Calculated properties

Calculations on Rh5GaS8 (I-4m2) with GGA-PBEsol yield a N(E) within ~0.4 eV of EF of 0.605 states/eV per atom.

Calculations on a neutral Al-on-Cu antisite (next to 8 Al and 4 Pt) in Pt3Cu2Al3 (P4mm) (32-atom cell) with r²SCAN yield a N(E) within ~0.4 eV of EF of 0.349 states/eV per atom.

With DFT-LDA, we obtain for the point defect Sb_Si in hexagonal pentavanadium trisilicide (1 in 12) a N(E) within ~0.4 eV of EF of 0.864 states/eV per atom, a total spin magnetic moment of the cell of 0.000 Bohr magnetons and a maximum local spin moment of 0.000 Bohr magnetons.

With GGA-PBEsol, we obtain for Pb substituting for Ga (site 2 of 2) in Sc9Ga3O2 (P-3m1) (1 in 6) a N(E) within ~0.4 eV of EF of 0.859 states/eV per atom.

Calculations on the neutral point defect V_Zr in PdZr₃Hf₃Sb₂ (P31m, #157) (27-atom cell) with r²SCAN+SOC yield a N(E) within ~0.4 eV of EF of 0.754 states/eV per atom.

Calculations on the point defect Ge_Al in Al₂Cu₂Ca (I4/mmm, #139) (1 in 10) with GGA-PBEsol yield a N(E) within ~0.4 eV of EF of 0.466 states/eV per atom.

With HSE, we obtain for the neutral point defect V_Ca (next to 6 Au, 2 Ca and 6 Sn) in Sn₂Au₃Ca₂ (C2/m, #12) (42-atom cell) a N(E) within ~0.4 eV of EF of 0.296 states/eV per atom.

With r²SCAN+SOC, we obtain for the neutral point defect V_Pt in In₄Pd₃Pt (R3, #146) (32-atom cell) (remark: doubtful) a N(E) within ~0.4 eV of EF of 0.293 states/eV per atom.

Calculations on a neutral Rh vacancy in Sc3Rh2Ag (P4/mmm) (24-atom cell) with r²SCAN yield a N(E) within ~0.4 eV of EF of 0.667 states/eV per atom.

Calculations on the neutral point defect V_Ag in AgAu₄Nb (P4/mmm, #123) (24-atom cell) with r²SCAN yield a N(E) within ~0.4 eV of EF of 0.473 states/eV per atom.

Calculations on a neutral Ag interstitial in Ca2AgZn5 (P21/m) (32-atom cell) with DFT-LDA yield a N(E) within ~0.4 eV of EF of 0.469 states/eV per atom.

Calculations on the neutral point defect Ti_Pd in InPdTi₆ (Pm3̄, #200) (32-atom cell) with r²SCAN yield a N(E) within ~0.4 eV of EF of 1.331 states/eV per atom.

With r²SCAN, we obtain for Pd₄Sr₂As₃ (I4̄m2, #119) a N(E) within ~0.4 eV of EF of 0.397 states/eV per atom.

Calculations on Sc substituting for Y in Y3Fe4Si4 (I-42m) (1 in 9) with DFT-LDA yield a N(E) within ~0.4 eV of EF of 0.863 states/eV per atom.

Calculations on Y₆C₂N (C2/m, #12) with GGA-PBEsol yield a N(E) within ~0.4 eV of EF of 0.814 states/eV per atom.

With GGA-PBEsol, we obtain for the point defect Sn_Sb in Al₂Zr₅Sb (Fmmm, #69) (1 in 4) a N(E) within ~0.4 eV of EF of 1.125 states/eV per atom.